First-principles data

compound & symmetry & case & theory & remark & calculated smallest direct gap [eV] \\
\hline
ordered Sn0.5Ge0.5Sb2Te4 & Cm & (100) biaxial strain, ε = -1.5% & HSE06@PBE & doubtful: the gap is so narrow that the bands may be crossed or inverted & 0.135 \\